First-principles data

r²SCAN predicts that a small hole polaron in barium zinc niobium oxide in P3̄m1 has a polaron binding energy of 0.48 eV, a height of the level above the top of the valence band of 1.72 eV, a lattice distortion energy of 1.24 eV and a hopping activation energy E_a of 0.18 eV. r2SCAN with HSE06 band edges gives Hᵢ in CuY₃O₆ in P1̄ a no-phonon line energy for hole trapping by the defect in charge state 0 of 1.45 eV, a relaxation energy for hole capture in charge state 0 of 0.75 eV, an average vibrational quantum for hole capture by a center of charge 0 of 54 meV, a Huang–Rhys factor (lower bound) for hole capture in the 0 charge state of 13.9, a classical activation barrier to radiationless hole capture at a centre of charge 0 of 0.17 eV and a PL band maximum ħω_max for radiative capture of a VBM hole in charge state 0 of 0.70 eV. r2SCAN+rVV10 gives GaSiTe₃ in P3̄1m an energy per unit area required to peel a layer from the bulk of 17.5 meV Å⁻², an energy per atom required to isolate a layer from the bulk of 72 meV atom⁻¹ and an E_exf (lower-energy stacking) of 17.9 meV Å⁻². r2SCAN with HSE06 band edges predicts that V(Mg) in Mg₈B₅N₁₀I in Imma (8i Wyckoff site with reduced coordinates (0.2, 0.25, 0.03)) has a FWHM at room temperature of the luminescence from electron capture by a centre of charge -1 of 0.63 eV. DD-RSH-CAM gives V(Sb) in tetragonal double perovskite GaSr₂SbO₆ a (4−/5−) CTL above the VBM of 3.36 eV and a (4−/5−) CTL below the CBM of 1.26 eV. r2SCAN+U gives the FeMnBaF₇(011) surface in P2₁/c (top layer F, then F, half a plane of F and BaFeF) an energy of occupied surface states above the valence band maximum of 0.21 eV, an onset of empty surface states below the bulk CB edge of 0.35 eV and a direction-averaged surface stress (tensile positive) of 0.3 N/m. DD-RSH-CAM gives Mg(La) in lanthanum aluminum oxide in Cmcm (crystallographic site 8e, x/a = 0.33, y/b = 0, z/c = 0) a (0/1−) CTL above the VBM of 2.42 eV and a (0/1−) CTL below the CBM of 5.38 eV. HSE06 gives Mg vacancy in MgCdTe2 in R3m (remark: further charges may be stable) a (2+/0) CTL above the VBM of 0.50 eV, a (2+/0) CTL below the CBM of 1.72 eV, a (0/1−) CTL above the VBM of 0.69 eV, a (0/1−) CTL below the CBM of 1.53 eV, a (1−/2−) CTL above the VBM of 0.78 eV and a (1−/2−) CTL below the CBM of 1.44 eV. r²SCAN predicts that the PdHoAs(001) surface in Pnma (top layer Pd, then As) has a direction-averaged surface stress (tensile positive) of 1.1 N/m. r²SCAN predicts that the wolframite-type magnesium wolframate(110) surface (top layer O, then O) has an energy of occupied surface states above the valence band maximum of 0.49 eV and a direction-averaged surface stress (tensile positive) of 1.8 N/m. HSE06 gives BaIrGa in P4/nmm a calculated electronic band gap of a single layer of 0.43 eV. HSE06 predicts that the ordered Hg₀.₂₅Zn₀.₇₅Te(110) surface in Pmn2₁ (top layer HgTe, then ZnTe, from the bulk band edges) has an IP of 5.4 eV. r2SCAN with HSE06 band edges predicts that V(Al) in andalusite (Al₂SiO₅) (crystallographic site 4e, x/a = 0, y/b = 0, z/c = 0.24) has a no-phonon line energy for electron trapping by the defect in charge state -2 of 2.54 eV, an E_rel (e⁻ capture at q = -2) of 1.47 eV, a ⟨ħω⟩ (e⁻ capture, initial q = -2) of 80 meV, a S (Huang–Rhys, lower bound) for e⁻ capture at q = -2 of 18.3, a configuration-coordinate crossing-point barrier for electron capture by the -2 charge state of 0.19 eV and an emission peak energy for radiative electron capture in charge state -2 of 1.07 eV. r²SCAN predicts that the (131) surface of Ta5B6 in Cmmm (ending in B over TaB) has a surface energy of 3.0 J m-2. r2SCAN+U gives the (11-1) surface of K3FeO3 in C2/m (ending in K over K2O) a sphere-integrated magnetisation of the outermost iron atoms of 3.67 Bohr magnetons. r2SCAN+rVV10 with HSE06 band edges gives V(O) in anti-K2NiF4-type Bi₂Ca₄O (remark: further charges may be stable) a number of unpaired electrons in the +1 charge state of 1 and a number of unpaired electrons in the 0 charge state of 0.00.